According to DFT-r2SCAN, an O atom (bonded to 1 In and 2 Ga; 3.23 Å from the defect) at an O vacancy (charge +2; the missing O was bonded to 3 Ga; nearest metals Ga at 1.8 Å, Ga at 2.0 Å, Ga at 2.3 Å, Ga at 2.5 Å and Ga at 3.2 Å) in a-In-Ga-O (cation ratio In:Ga = 1:5) (remark: not checked against measurements; a learned potential made the glass; includes a lasting rearrangement of the glass; without the cell's charged background, about 0.2 eV higher per unit of positive charge; with the core hole its sign may differ) has an initial-state O 1s core-level binding energy shift relative to the O average in the defect-free film of 0.32 eV and a ΔEB(O 1s, initial state) with respect to the same site in the defect-free cell of 0.33 eV.

According to r2SCAN on HSE06 geometries, Au on Si's site next to Sn on Si's site in diamond cubic Si (Fd-3m) (charge 0, spin 1/2, about Cs symmetry, nucleus: Si with 4 Si at 2.32 to 2.36 Å, 4.7 Å from the atom with the most spin, mean of 2 alike) (remark: the isotropic part lacks core polarization) has a Fermi-contact hyperfine coupling a for silicon-29 of -17.1 MHz and an anisotropic ²⁹Si hyperfine constant b (A∥ = a + 2b) of -2.97 MHz.